Computed values

We ran r²SCAN+rVV10 on sulfurous anhydride (SO2) (Aea2) and found that its density is 2.09 g/cm³, its energy above competing phases is -32 meV/atom and its cohesive energy is 3.99 eV/atom. Experiment gives SO2 (phase not stated) a density of 1.928 g/cm³ (82 K).
We ran DFT-r2SCAN on B2AsP (Pmc21) and found that its density is 4.19 g/cm³, its energy above competing phases is 37 meV/atom and its cohesive energy is 4.92 eV/atom.
When Cu13O7 (P-1) is calculated with r²SCAN+U, the density is 6.12 g/cm³, the energy above competing phases is 30 meV/atom and the states at Fermi level is 0.11 per eV per atom.
We ran r²SCAN+rVV10 on Zn16Mg2P6Se9 (C222) and found that its density is 4.85 g/cm³, its energy above competing phases is 45 meV/atom and its cohesive energy is 2.91 eV/atom.
When SnTiBa3S7 (P63) is calculated with DFT-r2SCAN, the density is 3.84 g/cm³, the energy above competing phases is 9 meV/atom and the cohesive energy is 4.68 eV/atom.
When Be6KI13 (R-3) is calculated with r²SCAN+rVV10, the density is 4.15 g/cm³, the energy above competing phases is 79 meV/atom and the cohesive energy is 2.83 eV/atom.
We ran r²SCAN+rVV10 on Ga2Sr4O6Te (I4/mmm) and found that its density is 5.71 g/cm³, its energy above competing phases is -2 meV/atom and its cohesive energy is 5.19 eV/atom.
We ran DFT-PBEsol on W2TaTiC4 (R-3m) and found that its density is 12.90 g/cm³, its energy above competing phases is 97 meV/atom and its states at Fermi level is 0.23 per eV per atom.
When Nb2TaN3 (R32) is calculated with DFT-r2SCAN, the density is 10.45 g/cm³, the cohesive energy is 7.20 eV/atom and the states at Fermi level is 0.041 per eV per atom.
We ran PBE0 on BeSr6Ba23O30 (P1) and found that its density is 5.73 g/cm³ and its energy above competing phases is 42 meV/atom.
When Bi3Ba4 (I-43d) is calculated with DFT-PBEsol, the density is 6.77 g/cm³, the energy above competing phases is 19 meV/atom and the states at Fermi level is 1.06 per eV per atom.
We ran r²SCAN+rVV10 on Pt3Ta2Se4S4 (Pbam) and found that its density is 8.54 g/cm³, its energy above competing phases is -17 meV/atom and its cohesive energy is 5.28 eV/atom.
We ran DFT-r2SCAN on Ta11Ti9Ge8C16 (R-3m) and found that its density is 9.54 g/cm³, its energy above competing phases is 29 meV/atom, its cohesive energy is 7.14 eV/atom and its states at Fermi level is 0.29 per eV per atom.
When TaPd2 (C2/m) is calculated with DFT-r2SCAN, the density is 14.00 g/cm³, the energy above competing phases is 11 meV/atom, the cohesive energy is 5.83 eV/atom and the states at Fermi level is 0.57 per eV per atom.
When Pt15Mo4Ti13N6 (Pm-3m) is calculated with DFT-r2SCAN, the density is 12.96 g/cm³, the cohesive energy is 6.19 eV/atom and the states at Fermi level is 0.519 per eV per atom.
When Sc3GeS2 (I4/mmm) is calculated with DFT-r2SCAN, the density is 3.98 g/cm³, the energy above competing phases is 29 meV/atom, the cohesive energy is 5.38 eV/atom and the states at Fermi level is 0.34 per eV per atom.